Computed values

formula & space group & system & functional & remark & result \\
\hline
SnCr₂Te₄ & #141 & neutral point defect V_Te, supercell size: 28 atoms & DFT (PBEsol) & - & calculated HOMO-LUMO energy gap ΔEHL 0.000 eV \\
Sr₂SnO₄ & #138 & point defect Ir_Sn, sublattice concentration 1/4 & DFT (r2SCAN) & - & calculated HOMO-LUMO energy gap ΔEHL 0.295 eV \\
1T-PtS₂ & - & point defect Sb_S, Sb doping level: 5.56% & optB88-vdW & - & calculated HOMO-LUMO energy gap ΔEHL 0.000 eV \\
SrRu₂O₆ & #162 & - & hybrid DFT (HSE06) & doubtful: the run may have ended in a false, metastable or unconverged electronic or spin state & calculated HOMO-LUMO energy gap ΔEHL 0.182 eV \\
beta-MoSi2 & P6222 & Hf substituting for Mo, 1 in 9 & WC & - & calculated HOMO-LUMO energy gap ΔEHL 0.000 eV \\
PBr₅ & #57 & neutral point defect V_P, supercell size: 48 atoms & r2SCAN0 & - & calculated HOMO-LUMO energy gap ΔEHL 1.751 eV; total spin magnetic moment of the cell 1 Bohr magnetons; largest local spin magnetic moment μ_spin 0.314 Bohr magnetons \\
GeSi₁₃ & #160 & neutral point defect Xeᵢ, supercell size: 42 atoms & DFT (PBEsol) & - & calculated HOMO-LUMO energy gap ΔEHL 0.000 eV \\
Cd₃Zn₃Se₅Te & #156 & point defect Au_Zn (site 2 of 3), sublattice concentration 1/12 & DD-r2SCANH & - & calculated HOMO-LUMO energy gap ΔEHL 0.000 eV \\
LiLa2FeO6 & R-3 & Au substituting for Li, 1 in 4 & HISS & not the ground state & calculated HOMO-LUMO energy gap ΔEHL 2.682 eV; total spin magnetic moment of the cell 14 Bohr magnetons; largest local spin magnetic moment μ_spin 3.442 Bohr magnetons \\
Sc₃In₂Al₂N₇ & #160 & point defect O_N (site 7 of 7), O doping level: 14.3% & hybrid DFT (HSE06) & - & calculated HOMO-LUMO energy gap ΔEHL 0.000 eV \\
Cu₂CdSnSTe₃ & #8 & - & HISS & - & calculated HOMO-LUMO energy gap ΔEHL 1.195 eV \\
Hf₂Zr₂SSe₇ & #156 & neutral point defect Hfᵢ, supercell size: 48 atoms & rVV10 & - & calculated HOMO-LUMO energy gap ΔEHL 0.000 eV \\
PbSe2 & I4/mcm & P substituting for Se, 1 in 16 & DFT (r2SCAN) & - & calculated HOMO-LUMO energy gap ΔEHL 0.000 eV \\
stannite Cu₂CdSnSe₄ & #121 & - & HISS & - & calculated HOMO-LUMO energy gap ΔEHL 1.194 eV \\
Ba₃Al₂Sn₃ & #11 & point defect Sr_Ba (9-fold site), sublattice concentration 1/12 & DFT (r2SCAN) & - & calculated HOMO-LUMO energy gap ΔEHL 0.000 eV \\
MnGaAlO₄ & #63 & neutral point defect V_Al, supercell size: 28 atoms & DFT (PBEsol) & not the ground state & calculated HOMO-LUMO energy gap ΔEHL 0.000 eV \\
ordered CdS₀.₆Te₀.₄ & #8 & neutral point defect Cd_Te (site 1 of 2), supercell size: 30 atoms & vdW-DF3-opt2 & - & calculated HOMO-LUMO energy gap ΔEHL 0.316 eV \\
RaCdSbF & #129 & - & DFT (PBEsol) & - & calculated HOMO-LUMO energy gap ΔEHL 0.067 eV \\
In7AlP4As4 & Pm & neutral Al-on-P antisite (site 3 of 4), 32-atom cell & r2SCAN+D3(BJ)-ATM & - & calculated HOMO-LUMO energy gap ΔEHL 0.000 eV \\
chalcopyrite ZnSnP₂ & - & point defect Rh_Zn, sublattice concentration 1/10 & BEEF-vdW & - & calculated HOMO-LUMO energy gap ΔEHL 0.000 eV \\
InGa3BP5 & R3m & Sn substituting for In, 1 in 7 & hybrid DFT (HSE06) & - & calculated HOMO-LUMO energy gap ΔEHL 0.000 eV \\
Ga3Al5As7Sb & Cm & neutral Al-on-As antisite (site 6 of 7), 32-atom cell & HISS & - & calculated HOMO-LUMO energy gap ΔEHL 0.000 eV; largest local spin magnetic moment μ_spin 0.351 Bohr magnetons \\
BaCu6SeTe6 & P2 & Bi substituting for Te (site 2 of 4), 8.33% Bi & hybrid DFT (HSE06) & - & calculated HOMO-LUMO energy gap ΔEHL 0.000 eV \\
HgAsP & #160 & point defect Se_P, sublattice concentration 1/16 & PBEsol+D3(BJ) & - & calculated HOMO-LUMO energy gap ΔEHL 0.000 eV \\
Y5Sc3Sb8 & R-3m & neutral Sc-on-Y antisite (site 2 of 3), 32-atom cell & DFT (r2SCAN) & - & calculated HOMO-LUMO energy gap ΔEHL 0.000 eV \\
SnS₂ & #227 & point defect Cu_Sn, Cu doping level: 6.25% & hybrid DFT (HSE06) & - & calculated HOMO-LUMO energy gap ΔEHL 0.000 eV; total spin magnetic moment of the cell 1 Bohr magnetons; largest local spin magnetic moment μ_spin 0.348 Bohr magnetons \\
ordered GeSe₀.₂₅Te₀.₇₅ & #8 & neutral point defect Teᵢ, supercell size: 24 atoms & DFT (PBEsol) & - & calculated HOMO-LUMO energy gap ΔEHL 0.000 eV \\
In₇GaAsSb₇ & #8 & - & SG4 & - & calculated HOMO-LUMO energy gap ΔEHL 0.000 eV \\
ScAsSe & #139 & neutral point defect V_Sc, supercell size: 30 atoms & DFT (PBEsol) & - & calculated HOMO-LUMO energy gap ΔEHL 0.000 eV \\
beta-HgS & #216 & - & LDA (VWN) & - & calculated HOMO-LUMO energy gap ΔEHL 0.000 eV \\
Hg₄S₂SeTe & #25 & point defect Cl_Se, sublattice concentration 1/4 & hybrid DFT (HSE06) & - & calculated HOMO-LUMO energy gap ΔEHL 0.000 eV \\
ordered Cd₀.₂₅Hg₀.₇₅Te & #115 & point defect Al_Hg (site 2 of 2), sublattice concentration 1/12 & DFT (PBEsol) & - & calculated HOMO-LUMO energy gap ΔEHL 0.000 eV \\